{"formula": "tetragonal Ga2 Te5", "sg": "I4/m, tetragonal", "case": "Sc-for-Te substitution (3-fold site), substitution level 1/20", "xc": "r²SCAN", "cell spin magnetic moment [μB]": 1, "largest atomic spin magnetic moment [μB]": 0.301}
{"formula": "orthorhombic In3 N7 Sc4", "sg": "Imm2, orthorhombic", "case": "O-for-N substitution (site 3 of 7), substitution level 1/14", "xc": "MS-PBEl", "remark": "doubtful", "cell spin magnetic moment [μB]": 0.220, "largest atomic spin magnetic moment [μB]": 0.038}
{"formula": "huntite-type TmAl₃B₄O₁₂", "case": "neutral B monovacancy (site 1 of 2), 40-atom supercell", "xc": "GGA-PBEsol", "cell spin magnetic moment [μB]": 7, "largest atomic spin magnetic moment [μB]": 1.831}
{"formula": "tetragonal Cd1 In2 O4", "sg": "I4₁/amd, tetragonal", "case": "Pt-for-In substitution, substitution level 1/8", "xc": "r²SCAN", "remark": "doubtful", "cell spin magnetic moment [μB]": 0.222, "largest atomic spin magnetic moment [μB]": 0.092}
{"formula": "monoclinic Ba2 H1 O6 Os1", "sg": "Cm, monoclinic", "case": "neutral O monovacancy (site 5 of 5), 30-atom supercell", "xc": "r2SCAN+rVV10", "remark": "not the ground state", "cell spin magnetic moment [μB]": 5, "largest atomic spin magnetic moment [μB]": 0.833}
{"formula": "orthorhombic Cu2 O3 Sr1", "sg": "Cmmm, orthorhombic", "case": "Ti-for-Sr substitution, substitution level 1/6", "xc": "HSE", "remark": "doubtful: the cells may be in different spin or electronic states, so their differences needn't come from the stated change", "cell spin magnetic moment [μB]": 2}
{"formula": "trigonal F6 In1 Mn1 V1", "sg": "P312, trigonal", "case": "neutral Mn interstitial, 27-atom supercell", "xc": "r²SCAN", "cell spin magnetic moment [μB]": 28, "largest atomic spin magnetic moment [μB]": 4.504}
{"formula": "MgBi2O6", "sg": "P42/mnm", "case": "Cr substituting for Mg, 1 in 4", "xc": "PBEsol+SOC", "remark": "doubtful: the moment doesn't fit the electron count, so bands are partly filled on this k-mesh", "cell spin magnetic moment [μB]": 3.122, "largest atomic spin magnetic moment [μB]": 2.612, "maximum magnitude of the site-projected orbital moment [μB]": 0.070}
{"formula": "monoclinic O5 Sr1 Ti2", "sg": "C2, monoclinic", "case": "neutral Ti monovacancy (site 1 of 3), 48-atom supercell", "xc": "GGA-PBEsol", "cell spin magnetic moment [μB]": 2, "largest atomic spin magnetic moment [μB]": 0.621}
{"formula": "vacancy-ordered double perovskite Cs₂TeBr₆", "case": "Se-for-Br substitution, substitution level 1/24", "xc": "PBEsol+D3", "cell spin magnetic moment [μB]": 1, "largest atomic spin magnetic moment [μB]": 0.638}
{"formula": "rhombohedral O3 Sc1 Y1", "sg": "R3, rhombohedral", "case": "Ti-for-Sc substitution (site 2 of 2), substitution level 1/8", "xc": "WC", "cell spin magnetic moment [μB]": 1, "largest atomic spin magnetic moment [μB]": 0.747}
{"formula": "K3NaFe2O8", "sg": "P-3m1", "case": "Ru substituting for Fe, 1 in 6", "xc": "r²SCAN", "cell spin magnetic moment [μB]": 12, "largest atomic spin magnetic moment [μB]": 1.347}
{"formula": "monoclinic Cu4 In3 O8 Sc1", "sg": "P2/m, monoclinic", "case": "neutral In monovacancy (site 2 of 3), 32-atom supercell", "xc": "revPBE0", "cell spin magnetic moment [μB]": 3, "largest atomic spin magnetic moment [μB]": 0.367}
{"formula": "cubic Al1 Co2 Fe1", "sg": "Fm3̄m, cubic", "case": "Si-for-Al substitution, substitution level 1/8", "xc": "r2SCAN+rVV10", "cell spin magnetic moment [μB]": 41.01, "largest atomic spin magnetic moment [μB]": 2.971}
{"formula": "rhombohedral Br3 Rb1 Tl1", "sg": "R3̄, rhombohedral", "case": "Ba-for-Rb substitution, substitution level 1/6", "xc": "HSE", "remark": "doubtful", "cell spin magnetic moment [μB]": 0.500, "largest atomic spin magnetic moment [μB]": 0.149}
{"formula": "monoclinic Al1 H6 I1 O4", "sg": "C2/c, monoclinic", "case": "Ge-for-Al substitution, substitution level 1/4", "xc": "r²SCAN", "cell spin magnetic moment [μB]": 1, "largest atomic spin magnetic moment [μB]": 0.257}
{"formula": "rhombohedral Cl6 In1 Ti1 Tl2", "sg": "R3̄, rhombohedral", "case": "Pt-for-Ti substitution, substitution level 1/4", "xc": "GGA-PBEsol", "remark": "doubtful", "cell spin magnetic moment [μB]": 1.908}
{"formula": "tetragonal K3 Ni1 O2", "sg": "P4₁2₁2, tetragonal", "case": "neutral H interstitial, 24-atom supercell", "xc": "GGA-PBEsol", "remark": "doubtful: the moment doesn't fit the electron count, so bands are partly filled on this k-mesh", "cell spin magnetic moment [μB]": 4.875, "largest atomic spin magnetic moment [μB]": 0.844}
{"formula": "tetragonal Ge1 O8 Zr3", "sg": "I4̄2m, tetragonal", "case": "Co-for-Ge substitution, substitution level 1/4", "xc": "AM05", "cell spin magnetic moment [μB]": 5, "largest atomic spin magnetic moment [μB]": 3.054}
{"formula": "orthorhombic Ca1 Mg2 O7 Ti2", "sg": "Imm2, orthorhombic", "case": "neutral Ti monovacancy, 24-atom supercell", "xc": "r²SCAN", "cell spin magnetic moment [μB]": 4, "largest atomic spin magnetic moment [μB]": 0.867}
{"formula": "M-type GdTaO₄", "sg": "C2/c, monoclinic", "case": "Cr-for-Ta substitution, substitution level 1/4", "xc": "PBEsol+SOC", "remark": "doubtful", "cell spin magnetic moment [μB]": 28.82, "largest atomic spin magnetic moment [μB]": 6.751, "maximum magnitude of the site-projected orbital moment [μB]": 0.015}
{"formula": "zircon-type GdVO₄", "case": "Si-for-O substitution, x_Si = 12.5%", "xc": "PBEsol+SOC", "cell spin magnetic moment [μB]": 15.91, "largest atomic spin magnetic moment [μB]": 6.743, "maximum magnitude of the site-projected orbital moment [μB]": 0.041}
{"formula": "cubic Ca2 H1 N1", "sg": "Fd3̄m, cubic", "case": "neutral H interstitial, 32-atom supercell", "xc": "GGA-PBEsol", "cell spin magnetic moment [μB]": 1, "largest atomic spin magnetic moment [μB]": 0.148}
{"formula": "triclinic CuWO₄", "sg": "P1̄, triclinic", "case": "Ir-for-W substitution, substitution level 1/4", "xc": "r²SCAN", "remark": "not the ground state; doubtful: the moment doesn't fit the electron count, so bands are partly filled on this k-mesh", "cell spin magnetic moment [μB]": 6.721, "largest atomic spin magnetic moment [μB]": 1.033}
{"formula": "Ba2BiTaO6", "sg": "R-3", "case": "La substituting for Ba, 1 in 8", "xc": "r2SCAN+D3(BJ)", "cell spin magnetic moment [μB]": 1, "largest atomic spin magnetic moment [μB]": 0.156}
{"formula": "Ba2LaTaO6", "sg": "R-3", "case": "Co substituting for Ta, 1 in 4", "xc": "GGA-PBEsol", "cell spin magnetic moment [μB]": 2, "largest atomic spin magnetic moment [μB]": 1.353}
{"formula": "rhombohedral Co1 Mg1 O3", "sg": "R3̄, rhombohedral", "case": "F-for-O substitution, substitution level 1/24", "xc": "r²SCAN", "cell spin magnetic moment [μB]": 7, "largest atomic spin magnetic moment [μB]": 0.799}
{"formula": "cubic Ag1 B1 C4 N4", "sg": "P4̄3m, cubic", "case": "Pt-for-B substitution, substitution level 1/4", "xc": "r²SCAN", "cell spin magnetic moment [μB]": 1, "largest atomic spin magnetic moment [μB]": 0.139}
{"formula": "CuPN2", "sg": "I-42d", "case": "Mo substituting for P, 25% Mo", "xc": "PBEsol+U", "cell spin magnetic moment [μB]": 0.917}
{"formula": "rhombohedral ordered AlP₀.₂₅As₀.₂₅Sb₀.₅", "sg": "R3m, rhombohedral", "case": "neutral antisite Al on the Sb sublattice (site 2 of 2), 32-atom supercell", "xc": "LDA", "remark": "doubtful", "cell spin magnetic moment [μB]": 0.072}
{"formula": "tetragonal Cs3 I5 Mn1", "sg": "I4/mcm, tetragonal", "case": "Na-for-Cs substitution (10-fold site), substitution level 1/12", "xc": "GGA-PBEsol", "cell spin magnetic moment [μB]": 20, "largest atomic spin magnetic moment [μB]": 4.316}
{"formula": "RbNiC2N2Cl", "sg": "I4/mmm", "case": "neutral Cl-on-N antisite, 28-atom cell", "xc": "GGA-PBEsol", "remark": "doubtful: the moment doesn't fit the electron count, so bands are partly filled on this k-mesh", "cell spin magnetic moment [μB]": 2.111, "largest atomic spin magnetic moment [μB]": 1.361}